Simulation summary

GGA-PBEsol predicts that Nb₄SiBi₂ (I4/mcm) (remark: without LO-TO splitting) has a maximum zone-center phonon frequency (no LO-TO splitting) of 486 cm^-1.

HISS gives Ni₈Ir₂Fe (001) (C2/m) (10.9 Å film) (remark: doubtful: the run may have ended in a false, metastable or unconverged electronic or spin state) a magnetization M of 1.2 Bohr magnetons per atom.

r2SCAN+SOC predicts that Te substituting for Cl in Sr3SiCl2 (C2/m) (1 in 10) has a substitution energy E_sub of 0.8 eV.

GGA-PBEsol gives the neutral V_Rh defect in Cu₄RhTi (F4̄3m) (24-atom cell, from the pure elements) a formation energy E_f of 2.6 eV.

r²SCAN predicts that Al₈CuRh₂ (C2/m) has an E_f of -0.5 eV atom⁻¹.

GGA-PBEsol gives the neutral v_V defect (8-fold site) in V₅P₃N (P6₃/mcm) (36-atom cell) a N(E) within ~0.4 eV of E_F of 0.776 states/eV per atom.

PET-OMat-S (machine-learned potential) gives Zr2Ti2CuAg (P4mm) a Debye temperature Θ_D from the average sound velocity of 284.9 K.

GGA-PBEsol predicts that the Ta_S defect in soluble anhydrite (CaSO₄) (P6₄22) (1 in 6) has a substitution energy E_sub of -0.2 eV.

HISS predicts that the neutral V_Sn defect in Sn₃AlZr₅ (P6₃/mcm) (36-atom cell) has a N(E) within ~0.4 eV of E_F of 0.559 states/eV per atom.

MACE-MPA-0 (machine-learned potential) gives the neutral V_O defect (next to 3 Mg and 1 Sn) in Sn₂Mg₂GeO₈ (C2/m) (26-atom cell, from the pure elements) a formation energy E_f of 4.0 eV.

r²SCAN gives GaAgS₂ (100) (Pmn2₁) (7.8 Å film) a computed band gap E_g of 1.9 eV. As measured, bulk GaAgS2 (I-42d) has a band gap of 2.76 eV (298 K).

r²SCAN predicts that the Cu_Zn defect (9-fold site) in Zn₃PtCa₃ (P1̄) (1 in 12) has a N(E) within ~0.4 eV of E_F of 0.548 states/eV per atom.

r²SCAN predicts that the neutral V_In defect (site 1 of 3) in BiIn₅Mg₂ (Pbam) (32-atom cell, from the pure elements) has a formation energy E_f of 0.2 eV.

WC gives Cu2ZnSnS4 (I-42m) (remark: doubtful) a computed largest energy gap near the Fermi level of 0.224 eV.

LDA gives the (001) surface of Au2Al (Pnma) (13.3 Å film) an E_vac − E_F of 5.0 eV.

GGA-PBEsol gives In₂ScN₃ (Immm) a volume of 12 Å^3/atom.

PET-OMAD-S (machine-learned potential) gives SnInAgSe₄ (Imma) an E_f of -0.4 eV atom⁻¹.

HSE predicts that CsCl-type CuBe (110) (15.1 Å film) has a computed band gap E_g of 0.0 eV.

HISS predicts that Ga₄Ag₂PdBa (R3̄m) has a N(E) within ~0.4 eV of E_F of 0.326 states/eV per atom.

SCAN gives In₂AlGa₂As₄Bi (C222₁) (remark: doubtful: it includes the strain energy of another functional's geometry) an E_f of -0.3 eV atom⁻¹.

HSE gives AlZnPS (112̄0) (R3m) (9.6 Å film) a computed minimum direct energy gap of 2.777 eV.

r²SCAN predicts that MnScGe (100) (P4/nmm) (9.5 Å film) has a computed band gap E_g of 0.0 eV.

HSE03 gives CrSi2-type TaGe₂ a N(E) within ~0.4 eV of E_F of 0.282 states/eV per atom.

r²SCAN gives filled skutterudite Ru₄YP₁₂ an E_f of -0.7 eV atom⁻¹.